{"formula": "Al1 Fe4 H1 Si1 Ti2", "sg": "Pmmm, orthorhombic", "xc": "DFT (r2SCAN)", "compression modulus [GPa]": 225}
{"formula": "Pt1 Rb2 Se2", "sg": "Immm, orthorhombic", "xc": "r2SCAN+rVV10", "compression modulus [GPa]": 35}
{"formula": "Ge2 K1 Li1 S6 Y2", "sg": "P-1, triclinic", "xc": "r2SCAN+rVV10", "compression modulus [GPa]": 24}
{"formula": "Ag24 Al6 F48 Gd1 In1", "sg": "P-1, triclinic", "xc": "DFT (r2SCAN)", "compression modulus [GPa]": 65}
{"formula": "(NH₄)₂C₂O₄·H₂O", "sg": "Pba2, orthorhombic", "xc": "r2SCAN+rVV10", "compression modulus [GPa]": 23}
{"formula": "Nd2SmTaN4", "sg": "C2/c", "xc": "DFT-PBEsol", "compression modulus [GPa]": 179}
{"formula": "Mg2CdTeSe2", "sg": "Imm2", "xc": "r2SCAN+rVV10", "compression modulus [GPa]": 47}
{"formula": "Sc7Hf12ZrMo4N24", "sg": "C2", "xc": "DFT (r2SCAN)", "compression modulus [GPa]": 265}
{"formula": "Ba3 Nb1 O13 Sc4 Sr2", "sg": "P2/m, monoclinic", "xc": "DFT (r2SCAN)", "compression modulus [GPa]": 122}
{"formula": "ordered ScTe₀.₅S₀.₅", "sg": "R3m, rhombohedral", "xc": "r2SCAN+rVV10", "compression modulus [GPa]": 89}
{"formula": "Ba2 K1 La1 Pd4", "sg": "P2₁/m, monoclinic", "xc": "DFT (r2SCAN)", "compression modulus [GPa]": 26}
{"formula": "Hf2 Lu1 N8 Ta4", "sg": "P2/m, monoclinic", "xc": "DFT (r2SCAN)", "compression modulus [GPa]": 264}
{"formula": "N7 Si4 Ta1", "sg": "F-43m, cubic", "xc": "DFT (r2SCAN)", "compression modulus [GPa]": 244}
{"formula": "B8 Hf5 Sn2", "sg": "P-6m2, hexagonal", "xc": "DFT (r2SCAN)", "compression modulus [GPa]": 163}
{"formula": "Hf5N4", "sg": "I4/m", "xc": "DFT (r2SCAN)", "compression modulus [GPa]": 241}
{"formula": "Al10 W3 Zn5", "sg": "P321, trigonal", "xc": "r2SCAN+rVV10", "compression modulus [GPa]": 127}